Simulation summary

the reaction MoO2Br2* → MoOBr2* + O* on Mo(321) by harmonic transition-state theory on RPBE//rev-vdW-DF2 (remark: it probably has a faster way to split; further bonds break past the saddle) → 200 °C forward rate constant, log10(k/s⁻¹) 10.6, 300 °C forward rate constant, log10(k/s⁻¹) 11.0, 400 °C forward rate constant, log10(k/s⁻¹) 11.3, log₁₀ of the surface reaction probability per collision from the gas phase at 300 °C 0.0
4H-SiC, complex of substitutional Ga on the Si site and substitutional F on the C site, 4H polytype, charge 0, Cs symmetry, local vibrational mode: the only one, mainly a stretch of Si-F, in a phonon gap by r²SCAN (remark: its lab check passed, but had no case like this) → Δω_harm (²⁸Si→³⁰Si, one Si at 1.65 Å from defect F) -7.5 cm⁻¹
α-Al2O3, complex of an O self-interstitial and an O self-interstitial, -1 charge state, S = 1/2, symmetry close to C1 by PBEsol on HSE06 geometries (remark: this charge is never the stable one) → net unpaired spin on all aluminum atoms combined 0.00 electrons, net unpaired spin on all oxygen atoms combined 1.00 electrons
Ti at the Σ11 (113)[1-10] STGB in fcc Al, substituted for Al, areal solute concentration 7.56 atoms/nm² by r²SCAN → min. Ti-Al interatomic distance, d_min 2.74 Å, minimum Ti–Ti separation 2.82 Å, Δδ_n (normal expansion, relative to clean GB) -0.09 Å